First-principles data

PBEsol gives a (110)-cut slab of Sc2HfCu (about 9 Å thick (on the ordered crystal's own axes), with Mn for the outermost Cu) a total magnetic moment per atom of 0.39 μB/atom. PBEsol predicts that the (100) surface of CoGaGe [P4/nmm] (7.8 Å film) has a total magnetic moment per atom of 0.00 μB/atom. optB86b-vdW+SOC predicts that the (100) surface of tetragonal Co2AgCu [I4/mmm] (3.6 Å film) has a total magnetic moment per atom of 0.93 μB/atom. TM gives triclinic Fe10CoNi [P-1] a total magnetic moment per atom of 2.37 μB/atom. r2SCAN+D3(BJ) gives a sheet of NiPSe3 [R-3] (2 layers) (remark: not the ground state) a total magnetic moment per atom of 0.40 μB/atom. HSE12s gives the (100) surface of tetragonal Ni4Cu3 [I4/mmm] (4.9 Å film) a total magnetic moment per atom of 0.56 μB/atom. HISS predicts that cubic FeCoPt6 [Fm-3m] has a total magnetic moment per atom of 1.12 μB/atom. LDA gives a 2D slab of monoclinic VPt2S3Se3 [Cm] (2 layers) (remark: doubtful: the smearing may have much effect on the result) a total magnetic moment per atom of 0.10 μB/atom. HISS gives the (101) surface of tetragonal Fe8N [I4/mmm] (4.1 Å film) a total magnetic moment per atom of 2.78 μB/atom. rSCAN predicts that cubic Rb2CoF6 [Fm-3m] has a total magnetic moment per atom of 0.56 μB/atom. HISS predicts that the (110) surface of tetragonal MnCu3Al4 [P4/mmm] (10.3 Å film) has a total magnetic moment per atom of 0.44 μB/atom. HSE03 predicts that the (010) surface of orthorhombic La3FeC3 [Cmcm] (10.6 Å film) has a total magnetic moment per atom of 0.28 μB/atom. r2SCAN predicts that the (100) surface of tetragonal UOS [P4/nmm] (7.5 Å film) has a total magnetic moment per atom of 0.67 μB/atom. PBEsol gives the (010) surface of orthorhombic CoNi3Al3 [Imm2] (8.8 Å film) a total magnetic moment per atom of 0.16 μB/atom. HISS predicts that the (010) surface of HfMnO4 [P2/c] (10.3 Å film) (remark: not the ground state) has a total magnetic moment per atom of 0.50 μB/atom. r2SCAN predicts that the (010) surface of monoclinic BaCuCrTe3 [P21/m] (10.5 Å film) has a total magnetic moment per atom of 0.50 μB/atom. r2SCAN+rVV10 predicts that a 2D slab of monoclinic MnTe2S6 [C2/m] (2 layers) has a total magnetic moment per atom of 0.33 μB/atom. HSE06+D3(BJ) gives a 2D slab of monoclinic VSn3SSe7 [Pm] (2 layers) a total magnetic moment per atom of 0.08 μB/atom. HSE06 gives hexagonal FeCo4Pt [P6/mmm] a total magnetic moment per atom of 1.88 μB/atom. PBEsol gives the (100) surface of tetragonal Np2Pt2In [P4/mbm] (7.6 Å film) a total magnetic moment per atom of 1.61 μB/atom. r2SCAN gives CrMnRuSb [F-43m] a total magnetic moment per atom of 1.95 μB/atom. LDA gives WCoPt2 [Cmcm] a total magnetic moment per atom of 0.13 μB/atom. HSE06 predicts that tetragonal MnFeCu2Te4 [P-42m] (remark: not the ground state) has a total magnetic moment per atom of 0.88 μB/atom. HSE06 predicts that the (100) surface of URh2Ge2 [P4/nmm] (4.1 Å film) (remark: not the ground state) has a total magnetic moment per atom of 0.44 μB/atom. r2SCAN predicts that the (010) surface of orthorhombic Cr2O3 [Immm] (5.8 Å film) (remark: not the ground state) has a total magnetic moment per atom of 1.20 μB/atom. SCAN+rVV10 gives the (110) surface of tetragonal IrCoPtAl [P4mm] (7.8 Å film) a total magnetic moment per atom of 0.61 μB/atom. PBEsol gives the (100) surface of monoclinic Fe5Rh [C2/m] (8.6 Å film) a total magnetic moment per atom of 2.39 μB/atom. PBEsol gives cubic Rh4Co4Hg4AlGa3 [P-43m] a total magnetic moment per atom of 0.05 μB/atom. r2SCAN+rVV10 gives hexagonal Ni5Al [P-62m] a total magnetic moment per atom of 0.34 μB/atom. vdW-DF2 predicts that hexagonal Co2PdNi [P-6m2] has a total magnetic moment per atom of 1.11 μB/atom. PBEsol+SOC predicts that a (0001)-cut slab of CoPd (about 8 Å thick ({111} on the underlying cubic axes), with Ru for the outermost Pd) has a total magnetic moment per atom of 0.94 μB/atom. HSE06 gives a (100)-cut slab of NbNi8 (about 11 Å thick ({110} on the underlying cubic axes), with Pd for the outermost Ni) a total magnetic moment per atom of 0.39 μB/atom.